Simulation summary

| Formula | Space group | Theory | Mean atomic volume [Å³ per atom] |
|---|---|---|---|
| TiAuIn2 | P4/mmm | LDA | 18.2 |